Computed values

Crystal, Space group, Theory, Result
C2H6KNO4S2, P21/c, r2SCAN+rVV10, "DOS effective mass md* of the conduction band 0.66 mₑ; effective density of states for electrons at T = 300 K 1.3e+19 cm⁻³; energy separation to the next conduction band 0.43 eV; effective mass of holes 19 mₑ; m*_DOS,h 17 mₑ; valence-band effective DOS at 300 K 1.7e+21 cm⁻³"
LaCoAl5, "P4/mmm, No. 123", r2SCAN, reflectance at 450 nm 57 %; reflectance at 550 nm 52 %; reflectance at 633 nm 47 %; reflectance at 650 nm 46 %
TaV2Ir, "P4_2/mmc, No. 131", r2SCAN, "Ta 5d PDOS per atom integrated over occupied states 4.1; tantalum 5d band centre (filled states only, Fermi level at zero) -2.81 eV; V 3d PDOS per atom integrated over occupied states 3.9; vanadium 3d band centre (filled states only, Fermi level at zero) -1.84 eV; Ir 5d PDOS per atom integrated over occupied states 7.8; iridium 5d band centre (filled states only, Fermi level at zero) -3.91 eV"
NaTl3Cl6, "P2_1/c, No. 14", r2SCAN+rVV10, me* at 6° from the ab-plane normal 1.2 mₑ; me*[010] 1.3 mₑ; electron effective mass in a direction tilted 6 degrees from the a axis 1.5 mₑ